DFT results

rev-vdW-DF2 predicts that SiH2Cl2 adsorbed on Si-terminated IrSi(011) (axes b < a < c) precovered with 2.5 CH2CHCH2 per nm² (1.57 nm² surface supercell) has a q_Bader(ads) of -0.02 e, a ΔWF on adsorption of 0.20 eV and a highest harmonic wavenumber of the adsorbate of 2207 1/cm.

rev-vdW-DF2 with HSE06 band edges gives a Na-for-Pb substitution in rock-salt PbSe (using elemental reference phases for the atomic chemical potentials) (remark: not checked against measurements) a defect formation energy with EF halfway between the VBM and CBM of -1.00 eV and a most stable charge state with the Fermi level at midgap of -1 e.

ωB97M-V without VV10//ωB97X-D3(BJ) predicts that gaseous P(SiMe3)Cl2 (name: dichloro(trimethylsilyl)phosphine) (remark: not checked against measurements) has a static electronic polarizability (αxx + αyy + αzz)/3 of 17.6 Å3.

rev-vdW-DF2 predicts that the reaction NbBr5* → NbBr4* + Br* on Si-terminated NbSi2(10-12) precovered with 13.7 Si per nm² (1.53 nm² cell) (remark: this method missed its lab check on clean surfaces' barriers; the surface itself rearranges; the layer has a lower arrangement that the search missed; the barrier may be too high, as the path starts above the reactants' lowest state) has an energy barrier for the surface reaction from the adsorbed initial state of 0.63 eV.

PBEsol ΔSCF on r2SCAN+rVV10 geometries predicts that an F atom (bonded to Ti, and to Ir of the surface; F-Ti 2.08 Å, F-surface Ir 2.06 Å) of intact adsorbed TiF4 on Ir(111) slab with a p(2×2) array of O adatoms in threefold fcc positions (¼ monolayer) (adsorbate coverage of 0.98 per nm²) (remark: not checked against measurements; partly dissociated, with a bond stretched by over 18%; a bond of the surface opens) has a ΔBE(F 1s) vs. F bonded to Ti in TiF₄(g) (adsorbate-free surface work function Φ added) of -3.80 eV.

DFT-r2SCAN gives an O atom (bonded to 4 In at 2.09 to 2.53 Å) in a-InGaZnO (In:Ga:Zn = 10:1:1) (non-defective cell, melt-quench realization 5) (remark: such values missed their lab check; a learned potential made the glass) a ¹⁷O quadrupolar coupling constant C_Q of 2.82 MHz and a η (EFG) of 0.78.

HSE06 (partly with r2SCAN force constants) + T-matrix predicts that a substitutional W dopant in diamond (C) (q = -1, spin S = 1/2) (remark: not checked against measurements; leaves out scattering by the defect's spin or reorientation; rough, as its electronic state depends on the k-points; the force constants are rough) has a lowest phonon scattering resonance frequency (sharp or broad) from phase-shift analysis of 4.0 THz.

RPBE on r2SCAN geometries predicts that Os on Nb's site in Nb4N3 in I4/mmm (the lowest of the inequivalent sites, rich limits set by the pure elements or spontaneous vacancies, ignoring other compounds) (remark: not checked against measurements) has a defect formation energy of dissolved Os, Nb-rich chemical potentials, bulk Os reference of 2.81 eV and a defect formation energy of dissolved Os, N-rich chemical potentials, bulk Os reference of 1.44 eV.

ωB97M-V/C-PCM//B3LYP-D4 predicts that the aqueous cleavage of the Si-O bond of Si(OH)3-OAs(OH)2 (a cluster model of arsenic-doped oxide) by HF2⁻ with NH4⁺ (with 3 extra water molecules treated explicitly, 1 mol L⁻¹ preassembled etchant, via an associative pathway) (remark: this method missed its lab check) has a Gibbs free energy barrier at 25 °C (largest rise from the reactants or any preceding minimum) of 45.1 kJ mol⁻¹ and a decadic logarithm of the Eyring–Polanyi rate per bond in s⁻¹ at 25 °C with the pre-formed etchant complex at 1 mol dm⁻³ of 4.9.

RPBE predicts that an ordered alloy with Se on 1 of 16 Ge sites in Ge in Fd-3m (neutral Ge15Se cell of symmetry F-43m, in shear on (111) along [11-2], other stresses relaxed) has a shear force per unit deformed area at 21% shear strain of 3.03 GPa, a shear force per unit deformed area at 24.5% shear strain of 3.37 GPa, a shear force per unit deformed area at 28% shear strain of 3.61 GPa, a shear force per unit deformed area at 31.5% shear strain of 3.73 GPa, a shear force per unit deformed area at 35% shear strain of 3.72 GPa and a shear force per unit deformed area at 38.5% shear strain of 2.92 GPa.

optB88-vdW//rev-vdW-DF2 predicts that cleavage of SiH₂Cl₂* into SiH₂Cl* + Cl* on a TaSi₂(101̄2) slab terminated by Si and pre-covered by 3.9 N(CH₃)₂ per nm² (1.53 nm² surface supercell) (remark: not checked against measurements; an adsorbed state may be short-lived; it may split as it lands; the layer rearranges into a higher form than its reference, and a lower one may exist) has a reaction energy with each species adsorbed separately of -0.22 eV.

PBE0-D3(BJ)/SMD//B3LYP-D4 predicts that the aqueous cleavage of the Si-N bond of SiF3-NHSiH3 (a cluster model of silicon nitride) by HF (1 further explicit water, etchant at 1 mol/L, associative path) (remark: this method missed its lab check) has a relative Gibbs energy of intermediate 3 (adduct, 25 °C, separated reactants = 0) of -33.2 kJ mol⁻¹ and a Gibbs free energy change from the separated reactants to the product complex at 25 °C of -56.7 kJ mol⁻¹.

detailed balance with unit sticking on rev-vdW-DF2 predicts that surface-bound CH₃OH on aluminum-terminated NiAl(100) (remark: this method missed its lab check on binding energies) has a log10 k_des (s⁻¹) at 200 °C of 5.8, a log10 k_des (s⁻¹) at 300 °C of 7.6 and a log10 k_des (s⁻¹) at 400 °C of 8.8.

rev-vdW-DF2 predicts that TiBr₄ adsorbed on Ti-precovered (17.9 nm⁻²) Al-terminated Al₃Ti(110) (1.4 nm² surface supercell) (remark: the surface itself rearranges; the program warned about an electronic state; the layer rearranges into a lower form than its reference; a pose with a barely broken bond is lower; an adsorbed state may be short-lived; it may split as it lands) has a minimum Ti(ads)-Ti(surf) bond distance of 2.44 Å, a minimum adsorbate–surface Br–Ti distance of 2.60 Å and a max. Ti-Br bond length (adsorbate) of 2.92 Å.

r2SCAN on r2SCAN+rVV10 geometries predicts that N-doped 2H-MoTe₂ (P63/mmc) with 1.56% of Te sites substituted (4.1×10²⁰ cm⁻³) (bulk layered compound, periodic impurities in the neutral charge state, lattice vectors from r2SCAN+rVV10 before doping, SOC off) (remark: not checked against measurements; its carriers are neither clearly free nor bound) has a mag. moment/dopant of 0.88 μB, a N local moment of 0.11 μB and a spin moment on the atoms adjacent to N of -0.04 μB.

rev-vdW-DF2 with HSE06 band edges gives Ga on Sb's site in BiSbTe3 in P2/m (an ordered alloy, with the pure elements as reservoirs) (remark: an unsure finite-size correction; a lower state may be missing; not checked against measurements) a defect formation energy with EF halfway between the VBM and CBM of 0.08 eV and a most stable charge state with the Fermi level at midgap of -2 e.